{"formula": "the reaction CH3OH* → CH3O* + H* on Ru(0001) precovered with 3.1 Me-amd per nm²", "case": "1.59 nm² cell, Me-amd: N,N'-dimethylacetamidinate", "xc": "r2SCAN+rVV10//rev-vdW-DF2", "remark": "the same calculation in rev-vdW-DF2 missed its lab check on clean surfaces' barriers; it binds differently on the clean surface; the clean surface's cell may differ in width", "ΔΔE_TS (covered − clean, each vs. gas phase) [eV]": 0.32}
{"formula": "the reaction CH3CH(CH3)OH* → CH3CH(CH2)OH* + H* on Ir(111) precovered with 2.5 Me-amd per nm²", "case": "1.61 nm² cell, Me-amd: N,N'-dimethylacetamidinate", "xc": "r2SCAN+rVV10//rev-vdW-DF2", "remark": "the same calculation in rev-vdW-DF2 missed its lab check on clean surfaces' barriers; it binds differently on the clean surface; the clean surface's cell may differ in width", "ΔΔE_TS (covered − clean, each vs. gas phase) [eV]": 0.59}